Computed values

## beta-trisilicon tetranitride [P63/m, no. 176], Mn_Si, M_tot = 3 μ_B at q = 0, M_tot = 4 μ_B at q = -1
HSE results
transition level above valence band (0/-1): 1.50 eV
transition level below conduction band (0/-1): 4.27 eV

## sinoite (disilicon dinitride oxide), S_N
DD-RSH-CAM results
remark: the host's gap may be too wide; this method missed its lab check
transition level above valence band (+1/-1): 5.69 eV
transition level below conduction band (+1/-1): 2.41 eV
transition level above valence band (-1/-3): 6.84 eV
transition level below conduction band (-1/-3): 1.27 eV

## MgO [Fm-3m], Au on Mg's site
HSE results
remark: spin-orbit coupling matters here, and is left out; less sure for a partly filled d or f shell; the host's gap may be too narrow
transition level above valence band (+3/+2): 0.73 eV
transition level below conduction band (+3/+2): 5.81 eV
transition level above valence band (+2/+1): 1.34 eV
transition level below conduction band (+2/+1): 5.20 eV
transition level above valence band (+1/0): 2.40 eV
transition level below conduction band (+1/0): 4.13 eV

## diamond cubic elemental silicon, (Al_Si + V_Si) complex, M_tot = 2 μ_B at q = -1, M_tot = 1 μ_B at q = -2
r²SCAN results
remark: the spin is unsure; it has rearranged away from the named sites; this method missed its lab check
transition level above valence band (-1/-2): 0.69 eV
transition level below conduction band (-1/-2): 0.09 eV

## polar orthorhombic hafnium(IV) oxide [Pca21, no. 29], Mo_Hf
G0W0 from r²SCAN + r²SCAN relaxation energies results
remark: less sure for a partly filled d or f shell; the host's gap may be too narrow; not converged with the cell's size; not checked against measurements
transition level above valence band (+2/+1): 2.26 eV

## N_O in amorphous In-Ga oxide (In:Ga = 3:1), O site with d(O–Ga) = 2.01 Å and d(O–In) = 2.07, 2.08, 2.28 Å in the defect-free cell
HSE results
remark: a learned potential made the glass; not checked against measurements, and a related check on crystals missed; one site in one model
transition level above valence band (+1/-1): 1.61 eV

## H interstitial within a freestanding 1T-ZrS2 monolayer
r²SCAN+rVV10 results
remark: the same atoms are lower as another defect; such values missed their lab check
transition level above valence band (+1/-1): 1.02 eV
transition level below conduction band (+1/-1): 0.52 eV
transition level relative to the vacuum level (+1/-1): -5.78 eV

## alpha-aluminum(III) oxide [R-3c, no. 167], Pd_i
G0W0 from r²SCAN + r²SCAN relaxation energies results
remark: a lower state may be missing; the guest may have taken a host atom's site; less sure for a partly filled d or f shell; an unsure finite-size correction; the host's gap may be too narrow; not converged with the cell's size; not checked against measurements
transition level above valence band (+4/+3): 2.18 eV

## 1T-hafnium(IV) sulfide [P-3m1, no. 164], Ta_Hf
r²SCAN+rVV10 with HSE06 band edges + a polaron self-interaction correction results
remark: spin-orbit coupling matters here, and is left out; less sure for a partly filled d or f shell; a charge may not be stable; this method missed its lab check
transition level above valence band (+1/0): 1.39 eV
transition level below conduction band (+1/0): 0.47 eV

## zinc-blende GaP [F-43m], interstitial H
r²SCAN with HSE06 band edges results
transition level above valence band (+1/-1): 1.27 eV
transition level below conduction band (+1/-1): 0.98 eV

## rutile germanium(IV) oxide [P42/mnm, no. 136], In_Ge
DD-RSH-CAM results
remark: the host's gap may be too wide; this method missed its lab check
transition level above valence band (0/-1): 1.41 eV
transition level below conduction band (0/-1): 3.83 eV

## indium gallium zinc oxide (InGaZnO4) [P2/m, no. 10], Hg_Ga, no cation disorder, lowest-energy defect geometry at each charge
DD-r²SCAN results
remark: not checked against measurements
transition level above valence band (+1/0): 0.80 eV
pressure coefficient of the transition level's height above the valence band (+1/0): 0 meV/GPa
pressure coefficient of the transition level's depth below the conduction band (+1/0): 23 meV/GPa

## N on O's site in amorphous In-Ga-Zn oxide (In:Ga:Zn = 5:1:3), at an O site originally bonded to Zn at 1.91 Å, Zn at 1.98 Å, In at 2.16 Å, In at 2.23 Å
HSE results
remark: a learned potential made the glass; not checked against measurements, and a related check on crystals missed; one site in one model
transition level above valence band (+1/-1): 1.22 eV

## ordered Ge0.25Si0.75 [P-4m2, no. 115], Mg_Ge, alloy with ordered site occupancies
HSE results
remark: may be too deep; this method missed its lab check
transition level above valence band (0/-1): 0.42 eV
transition level below conduction band (0/-1): 0.51 eV

## cubic Y2O3 [Ia-3], interstitial Pd
DD-RSH-CAM results
remark: a lower state may be missing; less sure for a partly filled d or f shell; the host's gap may be too wide; this method missed its lab check
transition level above valence band (+2/+1): 3.06 eV
transition level below conduction band (+2/+1): 4.02 eV
transition level above valence band (+1/0): 4.14 eV
transition level below conduction band (+1/0): 2.94 eV
transition level above valence band (0/-2): 5.99 eV
transition level below conduction band (0/-2): 1.10 eV

## 2H-tungsten(IV) sulfide [P63/mmc, no. 194], Nb_W
DD-RSH-CAM results
remark: may be too deep; less sure for a partly filled d or f shell; this method missed its lab check
transition level above valence band (0/-1): 0.16 eV
transition level below conduction band (0/-1): 1.46 eV

## baddeleyite (zirconium(IV) oxide), Te_O, 3-fold Zr-coordinated O site, mean distance 2.09 Å, total magnetic moment 0 μB for q = +8 and 1 μB for q = +7
r²SCAN results
remark: it has rearranged away from the named sites; one charge is never the lowest (negative U); an unsure charge correction; this method missed its lab check
transition level above valence band (+8/+7): 0.90 eV
transition level below conduction band (+8/+7): 3.26 eV

## CuAu-I ordered In0.5Ga0.5As, V_Ga, M_tot = 1 μ_B at q = -2, M_tot = 0 μ_B at q = -3
DD-r²SCAN results
transition level above valence band (-2/-3): 0.59 eV
transition level below conduction band (-2/-3): 0.06 eV

## free-standing 2H-MoTe$_2$ monolayer with Au at the Te site
HSE results
remark: such values missed their lab check
transition level above valence band (+1/0): 0.44 eV
transition level below conduction band (+1/0): 1.13 eV
transition level relative to the vacuum level (+1/0): -4.77 eV
transition level above valence band (0/-1): 1.04 eV
transition level below conduction band (0/-1): 0.53 eV
transition level relative to the vacuum level (0/-1): -4.17 eV

## monoclinic diarsenic triselenide [P21/c, no. 14], Sn_As, occupying 4e with 3 Se neighbours at an average 2.42 Å
DD-RSH-CAM results
remark: a charge may not be stable; this method missed its lab check
transition level above valence band (+1/0): 0.81 eV
transition level below conduction band (+1/0): 1.37 eV
transition level above valence band (0/-1): 0.92 eV
transition level below conduction band (0/-1): 1.27 eV

## ZB gallium monoarsenide, Mn_Ga, M_tot = 4 μ_B at q = 0, M_tot = 5 μ_B at q = -1
r²SCAN results
remark: depends on the cell's size; this method missed its lab check
transition level above valence band (0/-1): 0.15 eV
transition level below conduction band (0/-1): 0.81 eV
measured: GaAs (F-43m): defect level above the valence band = 113 meV (for Mn, acceptor, neutral ground state, bulk)

## carbon (C) [Fd-3m, no. 227], Be_C
DD-RSH-CAM results
transition level above valence band (+1/0): 0.62 eV
transition level below conduction band (+1/0): 4.93 eV
transition level above valence band (0/-1): 1.12 eV
transition level below conduction band (0/-1): 4.44 eV
transition level above valence band (-1/-2): 2.32 eV
transition level below conduction band (-1/-2): 3.23 eV

## 2H-moly disulfide, Au_i
DD-RSH-CAM results
remark: a lower state may be missing; spin-orbit coupling matters here, and is left out; less sure for a partly filled d or f shell; a charge may not be stable; this method missed its lab check
transition level above valence band (+1/0): 1.19 eV
transition level below conduction band (+1/0): 0.28 eV
transition level above valence band (0/-1): 1.24 eV
transition level below conduction band (0/-1): 0.23 eV

## C-for-Se substitution in a freestanding 1T-phase HfSe2 monolayer
r²SCAN+rVV10 + spin-orbit coupling results
remark: such values missed their lab check
transition level above valence band (+2/+1): -0.51 eV
transition level below conduction band (+2/+1): 1.29 eV
transition level relative to the vacuum level (+2/+1): -6.23 eV

## Ga interstitial in a-Si4O5N2, average of the lowest-energy sites of the cells
HSE06 on r²SCAN geometries results
remark: not checked against measurements; a learned potential made the glass; charge or spin leaves the guest in some cells
transition level above valence band (+3/+2): 0.55 eV
transition level above valence band (+2/+1): 0.83 eV

## CO on Se's site in free-standing monolayer InSe
r²SCAN+rVV10 + spin-orbit coupling results
remark: such values missed their lab check
transition level above valence band (+2/+1): -0.40 eV
transition level below conduction band (+2/+1): 2.45 eV
transition level relative to the vacuum level (+2/+1): -6.64 eV

## Dy2O3 [Ia-3], interstitial Ta
r²SCAN with HSE06 band edges results
remark: a lower state may be missing; spin-orbit coupling matters here, and is left out; less sure for a partly filled d or f shell; an unsure finite-size correction; the host's gap may be too narrow
transition level above valence band (+5/+4): 2.77 eV
transition level below conduction band (+5/+4): 2.68 eV

## Ge on Sn's site in free-standing monolayer SnSe (puckered)
rev-vdW-DF2 results
remark: an unsure charge correction; such values missed their lab check
transition level above valence band (+2/0): -0.55 eV
transition level below conduction band (+2/0): 1.56 eV
transition level relative to the vacuum level (+2/0): -5.08 eV

## WO3 [P21/c], Ga on W's site
HSE results
remark: the host's gap is unsure
transition level above valence band (+2/+1): 1.39 eV
transition level below conduction band (+2/+1): 1.71 eV

## α-gallium mononitride, (Cd_Ga + V_N) complex, M_tot = 1 μ_B at q = +1, M_tot = 0 μ_B at q = 0
HISS results
remark: one charge is never the lowest (negative U); this method missed its lab check
transition level above valence band (+1/0): 1.03 eV
transition level below conduction band (+1/0): 3.03 eV

## alpha-quartz silicon(IV) oxide, Fe_i, net spin moment: 3 μB for charge -1, 2 μB for charge -2, metastable defect configuration for charge -2
HSE results
transition level above valence band (-1/-2): 7.15 eV
transition level below conduction band (-1/-2): 0.67 eV

## 2H-WSe2 [P63/mmc], Ta on W's site
r²SCAN+rVV10 with HSE06 band edges + a hydrogenic model with r²SCAN's band mass results
remark: spin-orbit coupling matters here, and is left out; less sure for a partly filled d or f shell; this method missed its lab check
transition level above valence band (0/-1): 0.09 eV
transition level below conduction band (0/-1): 1.41 eV